{"formula": "Ti16Ge7WO48", "sg": "P222", "xc": "HSE06", "formation energy [eV/atom]": -2.6}
{"formula": "GaMn₄Se₈", "sg": "F4̄3m", "xc": "r2SCAN", "formation energy [eV/atom]": -0.7}
{"formula": "Ca₂Sr₂Ba₂H₇Cl₄F", "sg": "Pmm2", "xc": "r2SCAN", "formation energy [eV/atom]": -1.7}
{"formula": "Ni₂CuTe₂", "sg": "Pmm2", "xc": "r2SCAN+rVV10", "formation energy [eV/atom]": -0.1}
{"formula": "Pt₆Si₂P", "sg": "I4/mmm", "xc": "r2SCAN", "formation energy [eV/atom]": -0.6}
{"formula": "Sc2HfTiIr4", "sg": "P4/mmm", "xc": "r2SCAN", "formation energy [eV/atom]": -1.0}
{"formula": "SbSi₂As₉Te₃Se₃", "sg": "R3", "xc": "r2SCAN", "formation energy [eV/atom]": -0.1}
{"formula": "Cr₈Y₇O₂₄", "sg": "Pm", "xc": "r2SCAN", "formation energy [eV/atom]": -3.0}
{"formula": "Bi2PtSe2", "sg": "P1", "xc": "r2SCAN", "formation energy [eV/atom]": -0.3}
{"formula": "Co₇Si₁₈", "sg": "C2/m", "xc": "r2SCAN", "formation energy [eV/atom]": -0.3}
{"formula": "TaPd2", "sg": "Immm", "xc": "r2SCAN", "formation energy [eV/atom]": -0.5}
{"formula": "Li₂Te₇", "sg": "P3̄m1", "xc": "r2SCAN+D4", "formation energy [eV/atom]": -0.3}
{"formula": "Pt₃Ni₅Fe₄", "sg": "Cmm2", "xc": "r2SCAN", "formation energy [eV/atom]": -0.2}
{"formula": "AcO(NO3)", "sg": "P-62c", "xc": "r2SCAN", "formation energy [eV/atom]": -1.8}
{"formula": "Hf₃GeN₂", "sg": "P6₃/mmc", "xc": "r2SCAN", "formation energy [eV/atom]": -1.4}
{"formula": "Ag₆NiMg₉", "sg": "Pm3̄m", "xc": "r2SCAN", "formation energy [eV/atom]": -0.2}